First-principles data

- a-InGaZnO (In:Ga:Zn = 2:1:3), O atom (bonded to 2 Ga and 1 Zn at 1.82 to 2.09 Å), defect-free, melt-quenched sample 7: LAK on r2SCAN geometries (remark: such values missed their lab check; a learned potential made the glass) quadrupole coupling C_Q of ¹⁷O 5.11 MHz
- a-InGaZnO (In:Ga:Zn = 2:1:1), O atom (bonded to 3 In; 3.59 Å from the defect) at two interstitial H from a split H2 (charge 0; as one H on metal and a hydroxyl; the metals nearest to either H are In at 1.7 Å, Zn at 2.5 Å, Ga at 2.6 Å, In at 2.6 Å and Ga at 3.0 Å): LAK on r2SCAN geometries (remark: such values missed their lab check; a learned potential made the glass; the structure isn't a minimum in HSE06) quadrupole coupling C_Q of ¹⁷O 4.14 MHz
- gallium zinc oxide (amorphous, 2 Ga per 1 Zn), O atom (neighbours Ga at 1.83 Å (which has 4 O), Ga at 1.87 Å (4 O), Zn at 1.94 Å (3 O); 2.61 Å from the defect) at interstitial H (charge -1; as H on metal; nearest metals Zn at 1.6 Å, Zn at 1.7 Å, Zn at 2.8 Å, Ga at 3.0 Å and Zn at 3.1 Å): LAK on r2SCAN geometries (remark: such values missed their lab check; a learned potential made the glass; usually not the lowest form at this charge) quadrupole coupling C_Q of ¹⁷O 4.92 MHz, field-gradient asymmetry η 0.23
- amorphous In-Ga-Zn oxide (In:Ga:Zn = 3:1:1), O atom (bonded to 2 In and 1 Ga; 2.86 Å from the defect) at interstitial H (charge -1; as a hydroxyl; nearest metals In at 2.4 Å, In at 2.7 Å, In at 2.7 Å, In at 3.0 Å and Ga at 3.2 Å): HSE06 on r2SCAN geometries (remark: such values missed their lab check; a learned potential made the glass; the structure isn't a minimum in HSE06; it may ionize in a larger cell; metals trap two of the electrons, and in HSE06 such forms are almost never as stable as charge +1; the sign means little, as η is near 1) quadrupole coupling C_Q of ¹⁷O -4.67 MHz